First-principles data

Within r²SCAN, SrRhPdSi$_{2}$ [I-4m2] is found to have a Bader partial charge averaged over Sr sites of 1.38 e, a Bader partial charge averaged over Rh sites of -0.89 e, a Bader partial charge averaged over Pd sites of -0.79 e and a Bader partial charge averaged over Si sites of 0.15 e.

Within r²SCAN, Ca$_{2}$Pd$_{2}$Au [Immm] is found to have a Bader partial charge averaged over Ca sites of 1.39 e, a Bader partial charge averaged over Pd sites of -0.92 e and a Bader partial charge averaged over Au sites of -0.93 e.

Within r2SCAN+rVV10, Na2PbGeCl6 [R3] is found to have a Bader partial charge averaged over Na sites of 0.88 e, a Bader partial charge averaged over Pb sites of 1.32 e, a Bader partial charge averaged over Ge sites of 1.20 e and a Bader partial charge averaged over Cl sites of -0.71 e.

Fe2PdCl8 [C2/m] was studied in r2SCAN+U+rVV10, where its Bader partial charge averaged over Fe sites equals 1.59 e, its Bader partial charge averaged over Pd sites equals 0.73 e and its Bader partial charge averaged over Cl sites equals -0.49 e.

Within r²SCAN, Ge [P4$_{2}$/mnm] is found to have a Bader partial charge averaged over Ge sites of 0.00 e.

Ta$_{4}$FeAs [P4/mcc] was studied in r²SCAN, where its Bader partial charge averaged over Ta sites equals 0.67 e, its Bader partial charge averaged over Fe sites equals -1.38 e and its Bader partial charge averaged over As sites equals -1.29 e.

KBa$_{2}$P$_{5}$O$_{15}$ [Pc] was studied in r²SCAN, where its Bader partial charge averaged over K sites equals 0.91 e, its Bader partial charge averaged over Ba sites equals 1.72 e, its Bader partial charge averaged over P sites equals 3.86 e and its Bader partial charge averaged over O sites equals -1.58 e.

CuPt3O8 [R-3m] was studied in r2SCAN+U+rVV10, where its Bader partial charge averaged over Cu sites equals 1.34 e, its Bader partial charge averaged over Pt sites equals 1.70 e and its Bader partial charge averaged over O sites equals -0.81 e.

Within r²SCAN, Ba2Pd6AuP [C2/m] is found to have a Bader partial charge averaged over Ba sites of 1.33 e, a Bader partial charge averaged over Pd sites of -0.34 e, a Bader partial charge averaged over Au sites of -0.61 e and a Bader partial charge averaged over P sites of -0.03 e.

Rb5SrNbAs4 [Cc] was studied in r2SCAN+rVV10, where its Bader partial charge averaged over Rb sites equals 0.72 e, its Bader partial charge averaged over Sr sites equals 1.44 e, its Bader partial charge averaged over Nb sites equals 1.32 e and its Bader partial charge averaged over As sites equals -1.59 e.

Ca$_{2}$Nb$_{2}$O$_{7}$ [Cmc2$_{1}$] was studied in r²SCAN, where its Bader partial charge averaged over Ca sites equals 1.64 e, its Bader partial charge averaged over Nb sites equals 2.84 e and its Bader partial charge averaged over O sites equals -1.28 e.

Cs$_{2}$FeTiS$_{4}$ [Fddd] was studied in r2SCAN+rVV10, where its Bader partial charge averaged over Cs sites equals 0.83 e, its Bader partial charge averaged over Fe sites equals 0.99 e, its Bader partial charge averaged over Ti sites equals 1.74 e and its Bader partial charge averaged over S sites equals -1.10 e.

Fr$_{2}$K$_{3}$H$_{5}$ [C2/m] was studied in r2SCAN+rVV10, where its Bader partial charge averaged over Fr sites equals 0.75 e, its Bader partial charge averaged over K sites equals 0.78 e and its Bader partial charge averaged over H sites equals -0.77 e.

Within r²SCAN, β-Sn [I41/amd] is found to have a Bader partial charge averaged over Sn sites of 0.00 e.

Mn$_{2}$GaSe$_{4}$ [Fd-3m] was studied in r²SCAN, where its Bader partial charge averaged over Mn sites equals 1.21 e, its Bader partial charge averaged over Ga sites equals 1.08 e and its Bader partial charge averaged over Se sites equals -0.88 e.

Within r²SCAN, BaZn6Al2 [P4/mmm] is found to have a Bader partial charge averaged over Ba sites of 1.13 e, a Bader partial charge averaged over Zn sites of -0.33 e and a Bader partial charge averaged over Al sites of 0.41 e.

LaMnC$_{2}$ [Amm2] was studied in r²SCAN, where its Bader partial charge averaged over La sites equals 1.61 e, its Bader partial charge averaged over Mn sites equals 0.62 e and its Bader partial charge averaged over C sites equals -1.11 e.

Within r²SCAN, Mg5In3 [Cmmm] is found to have a Bader partial charge averaged over Mg sites of 1.31 e and a Bader partial charge averaged over In sites of -2.18 e.

K$_{4}$WO$_{5}$ [P-1] was studied in r²SCAN, where its Bader partial charge averaged over K sites equals 0.84 e, its Bader partial charge averaged over W sites equals 2.96 e and its Bader partial charge averaged over O sites equals -1.26 e.

Within r²SCAN, ThIr [Cmcm] is found to have a Bader partial charge averaged over Th sites of 1.70 e and a Bader partial charge averaged over Ir sites of -1.70 e.

Within r2SCAN+rVV10, Cs$_{6}$Au$_{2}$ICl$_{3}$ [C2/m] is found to have a Bader partial charge averaged over Cs sites of 0.82 e, a Bader partial charge averaged over Au sites of -0.79 e, a Bader partial charge averaged over I sites of -0.79 e and a Bader partial charge averaged over Cl sites of -0.86 e.

Within r²SCAN, PuCaLi<sub>2</sub>S<sub>4</sub> [I-4m2] is found to have a Bader partial charge averaged over Li sites of 0.91 e, a Bader partial charge averaged over Ca sites of 1.50 e, a Bader partial charge averaged over Pu sites of 1.97 e and a Bader partial charge averaged over S sites of -1.32 e.

CsTi3F9 [C2/m] was studied in r2SCAN+U, where its Bader partial charge averaged over Cs sites equals 0.94 e, its Bader partial charge averaged over Ti sites equals 2.07 e and its Bader partial charge averaged over F sites equals -0.79 e.

Within r2SCAN+U+rVV10, CoBr$_{2}$·6H$_{2}$O [C2/m] is found to have a Bader partial charge averaged over Co sites of 1.38 e, a Bader partial charge averaged over O sites of -1.25 e, a Bader partial charge averaged over H sites of 0.62 e and a Bader partial charge averaged over Br sites of -0.69 e.

Zn4Ga [R-3m] was studied in r²SCAN, where its Bader partial charge averaged over Zn sites equals 0.02 e and its Bader partial charge averaged over Ga sites equals -0.08 e.

C4H3N3O4Zn [Pca21] was studied in r2SCAN+rVV10, where its Bader partial charge averaged over Zn sites equals 1.35 e, its Bader partial charge averaged over C sites equals 1.03 e, its Bader partial charge averaged over O sites equals -0.88 e, its Bader partial charge averaged over N sites equals -0.78 e and its Bader partial charge averaged over H sites equals 0.13 e.

Within r²SCAN, Ba$_{2}$Pd$_{6}$AuGe [C2/m] is found to have a Bader partial charge averaged over Ba sites of 1.33 e, a Bader partial charge averaged over Pd sites of -0.40 e, a Bader partial charge averaged over Au sites of -0.57 e and a Bader partial charge averaged over Ge sites of 0.31 e.

Within r²SCAN, AuTi<sub>2</sub>ZrN [P4/mmm] is found to have a Bader partial charge averaged over Zr sites of 1.69 e, a Bader partial charge averaged over Ti sites of 1.36 e, a Bader partial charge averaged over Au sites of -2.38 e and a Bader partial charge averaged over N sites of -2.04 e.

Within r²SCAN, SrLa$_{2}$Sn$_{2}$ [P4/mbm] is found to have a Bader partial charge averaged over Sr sites of 1.20 e, a Bader partial charge averaged over La sites of 1.26 e and a Bader partial charge averaged over Sn sites of -1.86 e.

BaZr$_{2}$As$_{2}$O [P4/mmm] was studied in r²SCAN, where its Bader partial charge averaged over Ba sites equals 1.40 e, its Bader partial charge averaged over Zr sites equals 1.67 e, its Bader partial charge averaged over As sites equals -1.65 e and its Bader partial charge averaged over O sites equals -1.44 e.

Within r²SCAN, YSiF$_{7}$ [P2$_{1}$/c] is found to have a Bader partial charge averaged over Y sites of 2.47 e, a Bader partial charge averaged over Si sites of 3.43 e and a Bader partial charge averaged over F sites of -0.84 e.

Tl$_{6}$OSe$_{2}$ [C2/m] was studied in r2SCAN+rVV10, where its Bader partial charge averaged over Tl sites equals 0.48 e, its Bader partial charge averaged over O sites equals -1.17 e and its Bader partial charge averaged over Se sites equals -0.86 e.